Simulation summary

crystal; space group; system; method; remark; result
O vacancy occupied by two H in amorphous Ga2O3; -; mean across sites; HSE06 (relaxed in HSE06) + transition-state theory with r²SCAN prefactors; "a learned potential made the glass; not checked against measurements"; "order of magnitude (log10) of the per-second rate of the lowest-barrier H hop among the metals at 100 °C, charge state 0 1.2; order of magnitude (log10) of the per-second rate of the lowest-barrier H hop among the metals at 250 °C, charge state 0 4.6; order of magnitude (log10) of the per-second rate of the lowest-barrier H hop among the metals at 400 °C, charge state 0 6.4"
F⁺ + Ba + 2e⁻ channel in the electron ionization of gas-phase BaF; -; -; ωB97M-V//ωB97X-D3(BJ); not checked against measurements; thermochemical onset at 0 K 23.29 eV
Al substituting for Hf at the 180° domain wall on (100) in ferroelectric orthorhombic (Pca2_1) HfO2; -; with the tetragonal pattern reversed and the polar layers in register, charge -1, defect at (0, 0, 0) of the non-polar parent's cell, one defect per 51 Å² of wall; HSE06 on r²SCAN+rVV10 geometries; "not checked against measurements; uncorrected for its images' field, which can attract the wall"; energy difference between the two domains (absolute value) 0.007 eV
4H-silicon carbide; -; oxygen at an interstitial site, energetically preferred configuration in each charge state; HSE06; not checked against measurements; "change in defect formation energy at -1.5% volumetric strain under hydrostatic deformation, charge state +1, Fermi level at the VBM 220 meV; change in defect formation energy at +1.5% volumetric strain under hydrostatic deformation, charge state +1, Fermi level at the VBM -213 meV; formation enthalpy change of the defect in charge state +1 with +2% equibiaxial strain in the (001) plane, Fermi energy at the valence-band edge -406 meV; change in defect formation energy at -1% strain under uniaxial stress along [100] for charge state +1, most favorable orientation, Fermi level at the VBM 52 meV; change in defect formation energy at +1% strain under uniaxial stress along [100] for charge state +1, most favorable orientation, Fermi level at the VBM -124 meV"
Zr5Pt3; P63/mcm; r2SCAN structure; HSE06; -; "ρ₀λ product along a (constant mean free path approximation) 39.5 ×10⁻¹⁶ Ω m²; (ρ₀λ)_c, constant mean free path 12.2 ×10⁻¹⁶ Ω m²; resistivity × mean free path (constant MFP, based on direction-averaged conductivity) 22.7 ×10⁻¹⁶ Ω m²"
clean MgO(100); -; etch step COF2(g) → COF (on 1 Mg and 1 O) + F (on 2 Mg) (COF2 breaking its C-F bond), cell area 1.41 nm²; HSE06-D3(BJ)//r²SCAN+rVV10; the product is barely a minimum; computed electronic gap of the thin slab model with surface-bound products, counting surface states 4.78 eV
amorphous Al2O3 surface with an OH density of 7.2 nm⁻²; -; "reaction MoCl5 → MoCl4* + Cl* at a full inhibitor layer of HCOOH (bound by HCOOH + OH* → CHO2* + H2O; 4.5 per nm²), less one molecule per cell,, surface cell area 1.11 nm², p = 10 Pa"; transition-state theory on r²SCAN+rVV10; "not checked against measurements; from a constrained structure, not a true saddle; one patch of a glass that a learned potential made; the product can fall back, so it assumes a further step that takes 1 s; the slab has a lower form; with estimated vibrations"; "log10(r_net / s⁻¹) per site at 250 °C, competing reactions neglected -20.2; log10(r_net / s⁻¹) per site at 400 °C, competing reactions neglected -17.8; log10(r_net / s⁻¹) per site at 550 °C, competing reactions neglected -17.1"
HCOOH* dissociation into HCO* and OH* on O-precovered Mo(110) (10.7 O/nm²); -; supercell area of 1.12 nm²; RPBE//rev-vdW-DF2; "not checked against measurements; the layer rearranges into a lower form than its reference; the layer has a lower arrangement that the search missed"; reaction energy with each species adsorbed separately -1.18 eV
amorphous HfO2 surface with an OH density of 6.7 nm⁻²; -; "reaction nPrCOOH → C4H7O2* + H* (by O-H scission; nPrCOOH = butanoic acid), surface cell area 1.19 nm²"; r²SCAN+rVV10; "one patch of a glass that a learned potential made; other bonds change too"; "bond distance of the new H-O bond in the final state 0.98 angstrom; bond distance of the new O-Hf bond in the final state 2.26 angstrom"
Sn vacancy in freestanding monolayer 1T-SnS2; -; -; dielectric-dependent range-separated hybrid r²SCAN; "the same atoms are lower as another defect; such values missed their lab check"; "(2+/0) transition level above the valence band 1.13 eV; (2+/0) transition level below the conduction band 2.46 eV; ε(+2/0) vs. vacuum -6.90 eV"
Ti–As pair (neutral atoms, isolated); -; lowest-energy state found, zero impact parameter, as a function of c.m. collision energy; scalar-relativistic MP2; "not checked against measurements; less sure, as one determinant describes the pair poorly"; "classical turning point at 1 eV 1.818 angstrom; classical turning point at 3 eV 1.711 angstrom; classical turning point at 10 eV 1.513 angstrom; classical turning point at 30 eV 1.283 angstrom"
gaseous TaF4(NMe3); -; name: tetrafluoro(trimethylamine)tantalum; ωB97M-V//ωB97X-D3(BJ); not checked against measurements; adiabatic electron affinity EA_ad (anion fragments into a weakly bound complex) 0.93 eV
a-In–Ga–Zn–O with cation ratio In:Ga:Zn = 2:1:1; -; "O atom (neighbours Zn at 1.85 Å (which has 3 O), In at 2.07 Å (4 O), In at 2.17 Å (6 O); 3.17 Å from the defect) at an O vacancy (charge +1; the missing O was bonded to 1 In, 1 Ga and 1 Zn; nearest metals Ga at 1.6 Å, In at 2.3 Å, Zn at 2.6 Å, Ga at 3.4 Å and Zn at 3.5 Å)"; HSE06 on r²SCAN geometries; "a learned potential made the glass; this form is never the stable one in HSE06"; "s-channel spin population in the atom's projector augmented-wave sphere 0.005 electrons; atomic p spin population (PAW sphere) 0.066 electrons"
gas-phase EI fragmentation pathway GeCl2(NH2) + e⁻ → GeCl(NH2) + Cl⁺ + 2e⁻; -; -; ωB97M-V//ωB97X-D3(BJ); not checked against measurements; thermochemical onset at 0 K 14.87 eV
tetragonal strontium titanate; I4/mcm; hydrogen at an interstitial site, q = +1; r2SCAN; such values missed their lab check; "O 1s E_B(defective) − E_B(pristine) in the initial-state picture for an atom 1.0 Å from the defect centre 1.20 eV; O 1s E_B(defective) − E_B(pristine) in the initial-state picture for an atom 2.0 Å from the defect centre 0.07 eV; O 1s E_B(defective) − E_B(pristine) in the initial-state picture for an atom 2.1 Å from the defect centre 0.09 eV; mean initial-state O 1s binding energy shift of 4 atoms at 2.9 Å from the defect centre, relative to the pristine crystal 0.01 eV; O 1s E_B(defective) − E_B(pristine) in the initial-state picture for an atom 3.3 Å from the defect centre 0.00 eV; O 1s E_B(defective) − E_B(pristine) in the initial-state picture for an atom 3.4 Å from the defect centre 0.10 eV"
elementary step RhCl(CO)2* + Al* → Rh(CO)2* + AlCl* on Rh(111); -; -; harmonic transition-state theory on r²SCAN+rVV10//rev-vdW-DF2; "the same calculation in rev-vdW-DF2 missed its lab check on barriers; the saddle is only one stage's, and another may be higher; DFT didn't follow the whole path; the slab's lower magnetic state isn't used"; "lg(k_f/s⁻¹) at 200 °C, site-normalised, unit coverages 9.1; lg(k_f/s⁻¹) at 300 °C, site-normalised, unit coverages 9.7; lg(k_f/s⁻¹) at 400 °C, site-normalised, unit coverages 10.2; log10 of the reverse rate constant in s⁻¹ at 300 °C, per site at unit coverages 2.7"